{"compound": "gas-phase reaction Cu(dmap)2 + H2O → Cu(OH)(dmap) + Hdmap", "system": "dmap: 1-dimethylamino-2-propoxo", "method": "ωB97M(2)//PBE0-D3(BJ)", "remark": "not checked against measurements", "ΔH_298K for the reaction [kJ/mol]": 98.6}
{"compound": "gas-phase reaction SiH3CH2CHCH2 → SiH3CHCHCH2 + H", "method": "rev-vdW-DF2//PBE0-D3(BJ)", "remark": "not checked against measurements", "ΔH_298K of reaction [kJ/mol]": 348.2}
{"compound": "gas-phase protolysis Rh(acac)3 + HCl → Rh(acac)2Cl + Hacac", "system": "Hacac: acetylacetone (enol), acac: acetylacetonate", "method": "ωB97M-V//ωB97X-D3(BJ)", "remark": "this method missed its lab check on transition metals' reaction enthalpies", "298 K reaction enthalpy [kJ/mol]": 79.8, "reaction free energy ΔG at 100 °C and 1 bar [kJ/mol]": 57.1, "reaction free energy ΔG at 200 °C and 1 bar [kJ/mol]": 50.4, "reaction free energy ΔG at 300 °C and 1 bar [kJ/mol]": 43.7, "reaction free energy ΔG at 400 °C and 1 bar [kJ/mol]": 37.0}
{"compound": "gas-phase reaction W((CH3)3CN)2(N(CH3)2)2 → W(CH3C(CH3)N)((CH3)3CN)(N(CH3)2)2 + CH3", "method": "ωB97M-V//PBE0-D3(BJ)", "remark": "not checked against measurements", "ΔH_298K of reaction [kJ/mol]": 293.1}
{"compound": "gas-phase oxidative addition Ir(C2H4)Cp + CH3CH2I → Ir(C2H4)(C2H5)CpI", "method": "PBE0-D3(BJ)//ωB97X-D3(BJ)", "remark": "the same calculation in ωB97M-V missed its lab check on transition metals' reaction enthalpies", "298 K reaction enthalpy [kJ/mol]": -200.4}
{"compound": "gas-phase reaction TiCp(OMe)3 + NH3 → Ti(NH2)(OMe)3 + CpH", "method": "r2SCAN-D4//PBE0-D3(BJ)", "remark": "not checked against measurements", "ΔH_298K for the reaction [kJ/mol]": 67.5}
{"compound": "gas-phase ligand-exchange reaction AlF3 + SiH2Cl2 → AlClF2 + SiH2ClF", "method": "CCSD(T)//ωB97X-D3(BJ)", "remark": "not checked against measurements", "298 K reaction enthalpy [kJ/mol]": -21.2}
{"compound": "gas-phase addition pathway from WO2Cl2 + SiH4 to WO(SiH3)(OH)Cl2", "method": "PBE0-D3(BJ)//ωB97X-D3(BJ)", "remark": "not checked against measurements", "298 K reaction enthalpy [kJ/mol]": 31.0}
{"compound": "gas-phase reaction WCl5 + HF → WFCl4 + HCl", "method": "CCSD(T)//PBE0-D3(BJ)", "remark": "spin-orbit coupling is treated only roughly", "ΔH_298K for the reaction [kJ/mol]": -11.9}
{"compound": "the gas-phase ligand exchange WF6 + AlH(CH3)2 → WHF5 + Al(CH3)2F", "method": "CCSD(T)//ωB97X-D3(BJ)", "remark": "not checked against measurements", "298 K reaction enthalpy [kJ/mol]": -31.5}
{"compound": "Al(CH3)2Cl + SiH4 → Al(SiH3)(CH3)2 + HCl (silylation, gas phase)", "method": "PW6B95-D3(BJ)//ωB97X-D3(BJ)", "remark": "not checked against measurements", "298 K reaction enthalpy [kJ/mol]": 169.9}
{"compound": "gas-phase reaction CH2CHCHCHCCH → CH2CCHCHCCH + H", "method": "optB88-vdW//PBE0-D3(BJ)", "ΔH_298K of reaction [kJ/mol]": 382.5}